{"compound": "Mg4Mo2O9", "space_group": "C2/c", "method": "r2SCAN+U", "site magnetic moment (max.) [Bohr magnetons]": 0.49, "saturation magnetic polarisation Js [T]": 0.15, "energetic preference for ferromagnetism over the lowest-lying alternative ordering [meV per magnetic atom]": 0.6}
{"compound": "FeGdMg11O36Si11", "space_group": "Pm", "method": "DFT (r2SCAN)", "remark": "the magnetic order is undecided", "site magnetic moment (max.) [Bohr magnetons]": 6.83, "saturation magnetic polarisation Js [T]": 0.05, "energetic preference for ferromagnetism over the lowest-lying alternative ordering [meV per magnetic atom]": -9.8}
{"compound": "Y2Mn2B7C", "space_group": "Pmc21", "method": "DFT (r2SCAN)", "site magnetic moment (max.) [Bohr magnetons]": 2.68, "energetic preference for ferromagnetism over the lowest-lying alternative ordering [meV per magnetic atom]": -5.8}
{"compound": "Sc3MoO6", "space_group": "Ia-3", "method": "r2SCAN+U", "site magnetic moment (max.) [Bohr magnetons]": 1.77, "saturation magnetic polarisation Js [T]": 0.00, "energetic preference for ferromagnetism over the lowest-lying alternative ordering [meV per magnetic atom]": -6}
{"compound": "AlCr2F15Y2", "space_group": "Pba2", "method": "DFT (r2SCAN)", "remark": "the magnetic order is undecided", "site magnetic moment (max.) [Bohr magnetons]": 2.38, "saturation magnetic polarisation Js [T]": 0.00, "energetic preference for ferromagnetism over the lowest-lying alternative ordering [meV per magnetic atom]": -15}
{"compound": "gadolinium gallium garnet (Gd3Ga5O12)", "space_group": "Ia-3d", "method": "DFT (r2SCAN)", "remark": "the magnetic order is undecided", "site magnetic moment (max.) [Bohr magnetons]": 6.88, "saturation magnetic polarisation Js [T]": 0.00, "energetic preference for ferromagnetism over the lowest-lying alternative ordering [meV per magnetic atom]": -1}
{"compound": "TlGd4Al3Nb2O16", "space_group": "P21/c", "method": "r2SCAN+rVV10", "remark": "the magnetic order is undecided", "site magnetic moment (max.) [Bohr magnetons]": 6.86, "saturation magnetic polarisation Js [T]": 0.00, "energetic preference for ferromagnetism over the lowest-lying alternative ordering [meV per magnetic atom]": -2}
{"compound": "Co2FeGe4", "space_group": "C2/m", "method": "DFT (r2SCAN)", "site magnetic moment (max.) [Bohr magnetons]": 0.71, "saturation magnetic polarisation Js [T]": 0.00, "energetic preference for ferromagnetism over the lowest-lying alternative ordering [meV per magnetic atom]": -18}
{"compound": "As4CoFe3Mn", "space_group": "Cm", "method": "DFT (r2SCAN)", "remark": "the magnetic order is undecided", "site magnetic moment (max.) [Bohr magnetons]": 3.46, "saturation magnetic polarisation Js [T]": 0.94, "absolute DOS spin polarization at EF [%]": 7, "energetic preference for ferromagnetism over the lowest-lying alternative ordering [meV per magnetic atom]": 9}
{"compound": "As2LiMn2Rb", "space_group": "P4/nmm", "method": "DFT (r2SCAN)", "site magnetic moment (max.) [Bohr magnetons]": 4.07, "saturation magnetic polarisation Js [T]": 0.00, "energetic preference for ferromagnetism over the lowest-lying alternative ordering [meV per magnetic atom]": -381}
{"compound": "Mg2NiO3", "space_group": "Immm", "method": "hybrid DFT (HSE06)", "site magnetic moment (max.) [Bohr magnetons]": 1.69, "saturation magnetic polarisation Js [T]": 0.00, "energetic preference for ferromagnetism over the lowest-lying alternative ordering [meV per magnetic atom]": -46}
{"compound": "Br3GaNi6Te8", "space_group": "P-3m1", "method": "r2SCAN+rVV10", "remark": "the magnetic order is undecided", "site magnetic moment (max.) [Bohr magnetons]": 0.43, "saturation magnetic polarisation Js [T]": 0.04, "absolute DOS spin polarization at EF [%]": 37, "energetic preference for ferromagnetism over the lowest-lying alternative ordering [meV per magnetic atom]": 0.0}
{"compound": "AcAsORh", "space_group": "P4/nmm", "method": "DFT (PBEsol)", "remark": "the magnetic order is undecided", "site magnetic moment (max.) [Bohr magnetons]": 0.15, "saturation magnetic polarisation Js [T]": 0.03, "absolute DOS spin polarization at EF [%]": 15, "energetic preference for ferromagnetism over the lowest-lying alternative ordering [meV per magnetic atom]": 0.0}
{"compound": "As6EuHfIn16Se36", "space_group": "P1", "method": "r2SCAN+rVV10", "remark": "the magnetic order is undecided", "site magnetic moment (max.) [Bohr magnetons]": 6.70, "saturation magnetic polarisation Js [T]": 0.05, "energetic preference for ferromagnetism over the lowest-lying alternative ordering [meV per magnetic atom]": 0.0}
{"compound": "CoMoSi", "space_group": "Pnma", "method": "DFT (r2SCAN)", "site magnetic moment (max.) [Bohr magnetons]": 0.66, "saturation magnetic polarisation Js [T]": 0.28, "absolute DOS spin polarization at EF [%]": 34, "energetic preference for ferromagnetism over the lowest-lying alternative ordering [meV per magnetic atom]": 7}
{"compound": "CoPt2Sn3", "space_group": "P6_3/mmc", "method": "DFT (r2SCAN)", "remark": "the magnetic order is undecided", "site magnetic moment (max.) [Bohr magnetons]": 0.54, "saturation magnetic polarisation Js [T]": 0.00, "absolute DOS spin polarization at EF [%]": 0.00, "energetic preference for ferromagnetism over the lowest-lying alternative ordering [meV per magnetic atom]": -2}
{"compound": "CaFe2O6Y", "space_group": "P2_1/m", "method": "r2SCAN+U", "site magnetic moment (max.) [Bohr magnetons]": 3.73, "saturation magnetic polarisation Js [T]": 0.00, "absolute DOS spin polarization at EF [%]": 0.00, "energetic preference for ferromagnetism over the lowest-lying alternative ordering [meV per magnetic atom]": -14}
{"compound": "BFe4", "space_group": "P-42_1c", "method": "DFT (r2SCAN)", "site magnetic moment (max.) [Bohr magnetons]": 2.66, "saturation magnetic polarisation Js [T]": 2.28, "absolute DOS spin polarization at EF [%]": 30, "energetic preference for ferromagnetism over the lowest-lying alternative ordering [meV per magnetic atom]": 144, "measured": "BFe4 (amorphous): saturation magnetisation = 1.6 T (293 K, Metglas)"}
{"compound": "Co3IrNi8Sb12", "space_group": "P-31m", "method": "DFT (r2SCAN)", "remark": "the magnetic order is undecided", "site magnetic moment (max.) [Bohr magnetons]": 0.44, "saturation magnetic polarisation Js [T]": 0.00, "absolute DOS spin polarization at EF [%]": 0.00, "energetic preference for ferromagnetism over the lowest-lying alternative ordering [meV per magnetic atom]": -3}
{"compound": "Cl8FGdLa23O31", "space_group": "Cm", "method": "DFT (r2SCAN)", "remark": "the magnetic order is undecided", "site magnetic moment (max.) [Bohr magnetons]": 6.84, "saturation magnetic polarisation Js [T]": 0.07, "energetic preference for ferromagnetism over the lowest-lying alternative ordering [meV per magnetic atom]": -1}
{"compound": "CoFe3Rh4", "space_group": "P4/mmm", "method": "DFT (r2SCAN)", "site magnetic moment (max.) [Bohr magnetons]": 3.46, "saturation magnetic polarisation Js [T]": 1.79, "absolute DOS spin polarization at EF [%]": 69, "energetic preference for ferromagnetism over the lowest-lying alternative ordering [meV per magnetic atom]": 98}
{"compound": "AuBFe", "space_group": "Cmcm", "method": "DFT (r2SCAN)", "site magnetic moment (max.) [Bohr magnetons]": 2.25, "saturation magnetic polarisation Js [T]": 0.00, "absolute DOS spin polarization at EF [%]": 0.00, "energetic preference for ferromagnetism over the lowest-lying alternative ordering [meV per magnetic atom]": -68}
{"compound": "V7N9", "space_group": "P-31m", "method": "DFT (r2SCAN)", "site magnetic moment (max.) [Bohr magnetons]": 0.52, "saturation magnetic polarisation Js [T]": 0.00, "absolute DOS spin polarization at EF [%]": 0.00, "energetic preference for ferromagnetism over the lowest-lying alternative ordering [meV per magnetic atom]": -42}
{"compound": "CrN33O15TiZr30", "space_group": "P1", "method": "DFT (r2SCAN)", "remark": "the magnetic order is undecided", "site magnetic moment (max.) [Bohr magnetons]": 0.91}
{"compound": "CsN36Si18Ta6W3", "space_group": "P-6m2", "method": "DFT (r2SCAN)", "remark": "the magnetic order is undecided", "site magnetic moment (max.) [Bohr magnetons]": 0.22, "saturation magnetic polarisation Js [T]": 0.01, "absolute DOS spin polarization at EF [%]": 48}
{"compound": "KV3Te3", "space_group": "P-1", "method": "r2SCAN+rVV10", "site magnetic moment (max.) [Bohr magnetons]": 1.74, "saturation magnetic polarisation Js [T]": 0.00, "energetic preference for ferromagnetism over the lowest-lying alternative ordering [meV per magnetic atom]": -194}
{"compound": "CaCuGe2O6", "space_group": "C2/c", "method": "r2SCAN+U+rVV10", "site magnetic moment (max.) [Bohr magnetons]": 0.76, "saturation magnetic polarisation Js [T]": 0.00, "energetic preference for ferromagnetism over the lowest-lying alternative ordering [meV per magnetic atom]": -4}
{"compound": "Ba6HfMnMo2O18Zn2", "space_group": "Immm", "method": "DFT (r2SCAN)", "site magnetic moment (max.) [Bohr magnetons]": 2.52, "saturation magnetic polarisation Js [T]": 0.00, "energetic preference for ferromagnetism over the lowest-lying alternative ordering [meV per magnetic atom]": -3}
{"compound": "B2Fe3", "space_group": "P4/mbm", "method": "DFT (r2SCAN)", "site magnetic moment (max.) [Bohr magnetons]": 2.68, "saturation magnetic polarisation Js [T]": 1.90, "absolute DOS spin polarization at EF [%]": 32, "energetic preference for ferromagnetism over the lowest-lying alternative ordering [meV per magnetic atom]": 126}
{"compound": "Ni2Pd4Pt3", "space_group": "I4mm", "method": "DFT (r2SCAN)", "site magnetic moment (max.) [Bohr magnetons]": 1.12, "saturation magnetic polarisation Js [T]": 0.41, "absolute DOS spin polarization at EF [%]": 48, "energetic preference for ferromagnetism over the lowest-lying alternative ordering [meV per magnetic atom]": 8}
{"compound": "CoNi2", "space_group": "P6_3/mmc", "method": "DFT (r2SCAN)", "site magnetic moment (max.) [Bohr magnetons]": 2.00, "saturation magnetic polarisation Js [T]": 1.22, "absolute DOS spin polarization at EF [%]": 75, "energetic preference for ferromagnetism over the lowest-lying alternative ordering [meV per magnetic atom]": 14}
{"compound": "Mg21O24V2", "space_group": "P2/m", "method": "r2SCAN+U", "site magnetic moment (max.) [Bohr magnetons]": 1.53, "saturation magnetic polarisation Js [T]": 0.00, "energetic preference for ferromagnetism over the lowest-lying alternative ordering [meV per magnetic atom]": -38}